rubidium tetracyanoplatinate (Imma), p-type conduction; HSE06 with spin–orbit coupling; S (300 K, doping 1e+18 cm⁻³): 657 μV/K; S (300 K, doping 1e+19 cm⁻³): 458 μV/K; S (300 K, doping 1e+20 cm⁻³): 257 μV/K; S (300 K, doping 1e+21 cm⁻³): 40 μV/K
LiTbO2 (Pnma), electrons in the conduction band; HSE06; S (300 K, doping 1e+18 cm⁻³): -539 μV/K; S (300 K, doping 1e+19 cm⁻³): -343 μV/K; S (300 K, doping 1e+20 cm⁻³): -167 μV/K; S (300 K, doping 1e+21 cm⁻³): -52 μV/K
AlGeO3 (P-31m), p-type conduction; HSE06 with spin–orbit coupling; S (300 K, doping 1e+18 cm⁻³): 478 μV/K; S (300 K, doping 1e+19 cm⁻³): 284 μV/K; S (300 K, doping 1e+20 cm⁻³): 117 μV/K; S (300 K, doping 1e+21 cm⁻³): 51 μV/K
BaAgAs (P63/mmc), holes; r2SCAN with spin–orbit coupling (remark: The undoped crystal's own electrons and holes change the coefficient by 10 μV/K or more up to 10¹⁸ per cm³ at 600 K and up to 10¹⁹ at 900 K, and the second set's often at heavier doping and lower temperature too. Those values hang on the gap, and on giving electrons and holes the same relaxation time. r2SCAN usually makes a gap too narrow. HSE06 gives these bands a gap of 0.65 eV); S (300 K, doping 1e+18 cm⁻³): 292 μV/K; S (300 K, doping 1e+19 cm⁻³): 155 μV/K; S (300 K, doping 1e+20 cm⁻³): 61 μV/K
D022 tantalum trialuminide (I4/mmm), p-type conduction; HSE06 with spin–orbit coupling; S (300 K, doping 1e+18 cm⁻³): -16 μV/K; S (300 K, doping 1e+19 cm⁻³): -15 μV/K; S (300 K, doping 1e+20 cm⁻³): -11 μV/K; S (300 K, doping 1e+21 cm⁻³): 41 μV/K
HgCd5O6 (C2/m), electrons in the conduction band; r2SCAN with spin–orbit coupling (remark: The undoped crystal's own electrons and holes change the coefficient by 10 μV/K or more up to 10²⁰ per cm³ at 300 K, up to 10²⁰ at 600 K and up to 10²⁰ at 900 K, and the second set's often at heavier doping and lower temperature too. Those values, of which some even have their sign reversed, hang on the overlap, and on giving electrons and holes the same relaxation time. r2SCAN can close a real gap); S (300 K, doping 1e+18 cm⁻³): 3 μV/K; S (300 K, doping 1e+19 cm⁻³): 0 μV/K; S (300 K, doping 1e+20 cm⁻³): -21 μV/K
Sn6SiO8 (F-43m), holes; r2SCAN with spin–orbit coupling; S (300 K, doping 1e+18 cm⁻³): 700 μV/K; S (300 K, doping 1e+19 cm⁻³): 502 μV/K; S (300 K, doping 1e+20 cm⁻³): 304 μV/K; S (300 K, doping 1e+21 cm⁻³): 110 μV/K
niobium dioxide (I4_1/a), p-type conduction; r2SCAN with spin–orbit coupling (remark: The undoped crystal's own electrons and holes change the coefficient by 10 μV/K or more up to 10¹⁹ per cm³ at 600 K and up to 10²⁰ at 900 K, and the second set's often at heavier doping and lower temperature too. Those values, of which some even have their sign reversed, hang on the gap, and on giving electrons and holes the same relaxation time. r2SCAN usually makes a gap too narrow. HSE06 gives these bands a gap of 1.27 eV); S (300 K, doping 1e+18 cm⁻³): 729 μV/K; S (300 K, doping 1e+19 cm⁻³): 531 μV/K; S (300 K, doping 1e+20 cm⁻³): 333 μV/K; S (300 K, doping 1e+21 cm⁻³): 136 μV/K